Simulation summary

Formula & Space group & System & Theory & Remark & Result \\
\hline
33R-SiC & R3m & +1% uniaxial strain along [1-100], other dimensions held & PET-MAD-S 1.6+D3(BJ) (machine-learned potential) & - & energy relative to the unstrained cell 1.492 meV/atom; uniaxial stress, positive in tension 4.576 GPa \\
TaNbC2 & P-6m2 & +1.5% biaxial strain in the (0001) plane, other dimensions held & PET-MAD-S 1.6 (machine-learned potential) & - & energy relative to the unstrained cell 8.602 meV/atom; mean in-plane stress, positive in tension 7.782 GPa \\
Na$_{3}$Ag$_{2}$F$_{5}$ & Immm & +1% uniaxial strain along [001] & PET-MAD-S 1.6 (machine-learned potential) & - & energy relative to the unstrained cell 0.190 meV/atom; uniaxial stress, positive in tension 0.445 GPa \\
TiAl3C3 & P63/mmc & +2% biaxial strain in the (0001) plane & MACE-MPA-0 (machine-learned potential) & - & energy relative to the unstrained cell 12.39 meV/atom; mean in-plane stress, positive in tension 8.533 GPa \\
ScTlSe2 & R-3m & -1.2% uniaxial strain along [0001] & GGA-PBEsol & - & energy relative to the unstrained cell 0.842 meV/atom; uniaxial stress, positive in tension -0.864 GPa \\
Ag$_{3}$AuI$_{4}$ & P3m1 & -1.5% biaxial strain in the (0001) plane & PBE+D3(BJ) & - & energy relative to the unstrained cell 2.544 meV/atom; mean in-plane stress, positive in tension -0.892 GPa \\
Al$_{2}$SeS & P$\bar{6}$m2 & -2.4% biaxial strain in the (0001) plane & LDA & - & energy relative to the unstrained cell 11.03 meV/atom; mean in-plane stress, positive in tension -3.405 GPa \\
MnFe$_{6}$Co & P4/mmm & -1.5% biaxial strain in the (001) plane, other dimensions held & PET-OMat-S (machine-learned potential) & - & energy relative to the unstrained cell 5.909 meV/atom; mean in-plane stress, positive in tension -5.660 GPa \\
CoPd & P3m1 & +2% biaxial strain in the (11-20) plane, other dimensions held & MEAM (force field) & - & energy relative to the unstrained cell 15.42 meV/atom; mean in-plane stress, positive in tension 8.903 GPa \\
Zn2SSe & P3m1 & +1% biaxial strain in the (11-20) plane & PET-OMat-S (machine-learned potential) & - & energy relative to the unstrained cell 1.531 meV/atom; mean in-plane stress, positive in tension 1.135 GPa \\
La$_{4}$Mn$_{3}$FeSi$_{4}$ & Pmm2 & +1.5% biaxial strain in the (001) plane & PET-OMat-S (machine-learned potential) & - & energy relative to the unstrained cell 3.265 meV/atom; mean in-plane stress, positive in tension 1.776 GPa \\
La2YLuO6 & P3m1 & +1% uniaxial strain along [0001], other dimensions held & GGA-PBE & - & energy relative to the unstrained cell 0.483 meV/atom; uniaxial stress, positive in tension 1.366 GPa \\
SiO2 & P6222 & +0.75% uniaxial strain along [1-100] & non-SCC DFTB (tight binding) & - & energy relative to the unstrained cell 0.284 meV/atom; uniaxial stress, positive in tension 0.938 GPa \\
Al$_{3}$P$_{2}$As & P3m1 & -1% uniaxial strain along [0001] & SevenNet-l3i5+D3(BJ) (machine-learned potential) & - & energy relative to the unstrained cell 0.859 meV/atom; uniaxial stress, positive in tension -1.313 GPa \\
hexagonal Na$_{3}$Sb & P6$_{3}$/mmc & +1.6% biaxial strain in the (0001) plane, other dimensions held & PET-OMAD-S (machine-learned potential) & - & energy relative to the unstrained cell 2.439 meV/atom; mean in-plane stress, positive in tension 0.815 GPa \\
In$_{4}$AlGaSb$_{6}$ & P3m1 & -2.4% biaxial strain in the (0001) plane, other dimensions held & GGA-PBE & doubtful & energy relative to the unstrained cell 12.84 meV/atom \\
GeSiO$_{4}$ & Cmmm & +1% uniaxial strain along [010] & GGA-PBE & - & energy relative to the unstrained cell 1.016 meV/atom; uniaxial stress, positive in tension 4.150 GPa \\
Ba2OS & R-3m & +2% biaxial strain in the (0001) plane, other dimensions held & LDA & - & energy relative to the unstrained cell 8.132 meV/atom; mean in-plane stress, positive in tension 2.649 GPa \\
Ag$_{2}$ClBr & R$\bar{3}$m & -1.5% biaxial strain in the (0001) plane & GGA-PBE & - & energy relative to the unstrained cell 1.192 meV/atom; mean in-plane stress, positive in tension -0.520 GPa \\
KFeTe$_{2}$ & C2/c & +3% biaxial strain in the (010) plane & PBE+U & doubtful: it includes the strain energy of another functional's geometry & energy relative to the unstrained cell -10.70 meV/atom \\
MgZn$_{2}$O$_{3}$ & Cm & +1.5% biaxial strain in the (001) plane, other dimensions held & rigid-ion Morse (force field) & - & energy relative to the unstrained cell 4.727 meV/atom; mean in-plane stress, positive in tension 4.184 GPa \\
2H-WSe2 & P63/mmc & -2% biaxial strain in the (0001) plane & r2SCAN+rVV10 & - & energy relative to the unstrained cell 13.50 meV/atom; mean in-plane stress, positive in tension -5.288 GPa \\
Ti7CN6 & R-3m & -1.2% uniaxial strain along [0001] & PET-OMat-S (machine-learned potential) & - & energy relative to the unstrained cell 1.609 meV/atom; uniaxial stress, positive in tension -4.411 GPa \\
CdHgSTe & P3m1 & -2% biaxial strain in the (0001) plane & Stillinger-Weber (force field) & - & energy relative to the unstrained cell 6.527 meV/atom; mean in-plane stress, positive in tension -1.806 GPa \\
orthorhombic MgGeN2 & Pna21 & +1.5% biaxial strain in the (001) plane, other dimensions held & PET-OMat-S (machine-learned potential) & - & energy relative to the unstrained cell 5.907 meV/atom; mean in-plane stress, positive in tension 5.036 GPa \\
Ru$_{5}$Ir & P$\bar{6}$m2 & +0.8% uniaxial strain along [1-100] & LDA & - & energy relative to the unstrained cell 1.436 meV/atom; uniaxial stress, positive in tension 4.386 GPa \\
alpha-V$_{2}$O$_{5}$ & Pmmn & -1.2% biaxial strain in the (001) plane & MACE-MPA-0+D3(BJ) (machine-learned potential) & - & energy relative to the unstrained cell 2.665 meV/atom; mean in-plane stress, positive in tension -2.654 GPa \\
W$_{3}$Re & Pm$\bar{3}$n & -4.5% biaxial strain in the (001) plane, other dimensions held & EAM (force field) & - & energy relative to the unstrained cell 89.97 meV/atom; mean in-plane stress, positive in tension -25.61 GPa \\
Ag$_{7}$In$_{3}$ & P3m1 & -0.8% uniaxial strain along [0001] & GGA-PBE & doubtful: the k-mesh, or the interpolation on it, may be too coarse & energy relative to the unstrained cell 0.427 meV/atom; uniaxial stress, positive in tension -0.581 GPa \\
In$_{2}$PAs & P$\bar{4}$m2 & +4.5% shear strain between [001] and [100] & GFN1-xTB (tight binding) & - & energy relative to the unstrained cell 4.088 meV/atom; shear stress 1.091 GPa \\
CdZn2O3 & Imm2 & +1.5% biaxial strain in the (100) plane & PET-OMAD-S (machine-learned potential) & - & energy relative to the unstrained cell 3.449 meV/atom; mean in-plane stress, positive in tension 2.807 GPa \\
Na$_{4}$MoWO$_{8}$ & F$\bar{4}$3m & -1.2% uniaxial strain along [110] & r²SCAN & - & energy relative to the unstrained cell 0.556 meV/atom; uniaxial stress, positive in tension -1.069 GPa \\